Computed values

Task: estimate the PBE0 result for ordered PtSnMo0.5W0.5S6 (space group C2) (remark: doubtful: it includes the strain energy of another functional's geometry).
Answer: ΔH_mix relative to PtSnMoS6 (P312) and PtSnWS6 (P312) -1.028 meV atom⁻¹